Computed values

Formula	Space group	Case	Method	Theoretical smallest direct gap [eV]	observed
NaLiHfF6	P312	-	HSE06	10.12	-
Ba4SiGeS4Se4	Pm	-1.5% uniaxial strain along [010]	r2SCAN	2.560	-
sphalerite ZnTe	-	+3% shear, axes [001] and [110]	HSE06	2.126	unstrained ZnTe (F-43m): band gap = 2.26 eV (bulk)
2H-WSe2	P63/mmc	+4.5% shear strain between [11-20] and [0001]	rVV10	1.413	unstrained WSe2 (2H, P63/mmc): smallest direct gap = 1.71 eV (77 K, A exciton transition energy, exciton binding not added)